DFT results

With r2SCAN+U, by a search for non-collinear orders, we obtain for Na2BaMn(PO4)2 (#164) a net moment μ_net with unconstrained spin directions of 0.00 μB per formula unit.

With r2SCAN, by a search for non-collinear orders, we obtain for LaMn2Si2 (#139) a net moment μ_net with unconstrained spin directions of 3.96 μB per formula unit.

With r2SCAN, by a search for non-collinear orders, we obtain for FeIrO3 (#194) a net moment μ_net with unconstrained spin directions of 0.00 μB per formula unit.

With r2SCAN+U, by a search for non-collinear orders, we obtain for CsLaFe12O20 (#196) a net moment μ_net with unconstrained spin directions of 0.00 μB per formula unit.

Calculations on LiCa2Cu4FeO8 (P-4m2) with r2SCAN+U, by a search for non-collinear orders yield a net moment μ_net with unconstrained spin directions of 0.00 μB per formula unit.

Calculations on Fe3ScIr2O9 (#193) with r2SCAN, by a search for non-collinear orders yield a net moment μ_net with unconstrained spin directions of 0.00 μB per formula unit.

Calculations on MnSc2In2Al3O12 (#187) with r2SCAN, by a search for non-collinear orders yield a net moment μ_net with unconstrained spin directions of 0.00 μB per formula unit.

Calculations on Cu4Fe2O5 (#7) with r2SCAN+U, by a search for non-collinear orders yield a net moment μ_net with unconstrained spin directions of 0.00 μB per formula unit.

With r2SCAN, by a search for non-collinear orders, we obtain for Ca4Y2Mn3Al9 (#164) a net moment μ_net with unconstrained spin directions of 0.00 μB per formula unit.

With r2SCAN, by a search for non-collinear orders, we obtain for Mg5Fe2O8 (P-3m1) a net moment μ_net with unconstrained spin directions of 0.00 μB per formula unit.

With r2SCAN+U, by a search for non-collinear orders, we obtain for Fe3AsO6 (#146) a net moment μ_net with unconstrained spin directions of 0.00 μB per formula unit.

With r2SCAN+U, by a search for non-collinear orders, we obtain for Y2CuO4 (Cmce) a net moment μ_net with unconstrained spin directions of 0.00 μB per formula unit.